- K₂S [Fm-3m], at 3 GPa: HSE06@PBE theoretical min. direct gap 4.074 eV
- YSc₃Ni₄Bi₄ [P-43m]: PBEsol crystal density 8.900 g/cm3, mean nearest-neighbor separation 2.681 Å, lattice parameter a 6.228 Å, mean bond length at the Y site for 4-fold coordination 2.744 Å, mean bond length at the Sc site for 4-fold coordination 2.681 Å
- delta-HfN, +3% biaxial strain in the (001) plane, other dimensions held: SevenNet-0 (machine-learned potential) strain-induced change in total energy 38.85 meV per atom, average in-plane stress (σxx + σyy)/2 (tensile > 0) 16.52 GPa
- antifluorite Na₂S, +1% biaxial strain in the (001) plane: GW (G0W0 from PBEsol) theoretical energy band gap 4.15 eV
- BeSTe₄ [I-4]: PBE (remark: doubtful: it includes the strain energy of another functional's geometry) formation energy from the elements 0.12 eV per atom
- BeTe [F-43m]: GFN1-xTB (tight binding) cell volume per atom 21.4 Å^3/atom
- CdZnO₂ [R3m]: PBEsol stiffness matrix element C44 17.55 GPa, Poisson's ratio νH in the Hill approximation 0.404, polycrystalline longitudinal sound velocity 4.889 km/s, isotropic aggregate VS 1.960 km/s, Debye temperature (elastic) 274.8 K
- ZnGeN2 [R-3m], -1.2% biaxial strain in the (0001) plane: PBEsol softest optical mode frequency at q = 0 (negative if unstable) 97.97 cm⁻¹, direction-averaged lattice contribution to the thermal conductivity at 300 K 7.628 W/(m K), κph(300 K) perpendicular to the c axis 9.208 W/(m K), c-axis phonon thermal conductivity κph at T = 300 K 4.468 W/(m K), mean κ_lat of the monoisotopic crystal at T = 300 K 7.790 W/(m K)
- Hg₄Te₃S [P-43m]: PBEsol crystal density 7.847 g/cm3, mean nearest-neighbor separation 2.680 Å, lattice parameter a 6.363 Å, mean bond length at the Te site for 4-fold coordination 2.810 Å, mean bond length at the S site for 4-fold coordination 2.602 Å
- 3C-SiC [F-43m], -3.6% biaxial strain in the (001) plane, other dimensions held: PBEsol electron effective mass m* 0.28 m₀ [experimental value: unstrained SiC (zincblende, F-43m): electron mass 0.31 m_e]
- Na₄Br₃F [Pm-3m]: PBEsol formation energy from the elements -1.81 eV per atom
- tetragonal perovskite PbTiO₃, -2% biaxial strain in the (001) plane: PBEsol Hill shear modulus 41.12 GPa, Hill-averaged Young's modulus 104.2 GPa, stiffness matrix element C11 220.4 GPa, stiffness matrix element C12 106.9 GPa, stiffness matrix element C13 69.18 GPa, stiffness matrix element C33 46.96 GPa [experimental value: unstrained PbTiO3 (P4mm): Young's modulus 81 GPa (298 K), C11 235 GPa (single crystal, Brillouin scattering), C13 99 GPa (single crystal, Brillouin scattering), C33 105 GPa (single crystal, Brillouin scattering); unstrained PbTiO3 (tetragonal, P4mm): C12 90 GPa]
- Zn₄TeO₃ [P-43m]: PBEsol Hill shear modulus 27.53 GPa, Hill-averaged Young's modulus 75.79 GPa, highest Γ-point phonon frequency of the simulation cell 389.2 cm⁻¹, mixing enthalpy with respect to F-43m ZnTe and F-43m ZnO 251.9 meV per atom, Poisson's ratio νH in the Hill approximation 0.377, polycrystalline longitudinal sound velocity 4.798 km/s
- L12 LaPd₃: PBE theoretical energy band gap 0.00 eV [experimental value: band gap 0 eV (a metal, no gap)]
- GaAlN₂ [P4/mmm], -2.4% biaxial strain in the (001) plane: PBEsol out-of-plane strain ε⊥ for the (001) orientation 2.202 %
- B₂AlP₂Sb [P3m1]: PBEsol (remark: doubtful: the gap is so narrow that the bands may be inverted) electron effective mass m* 0.36 m₀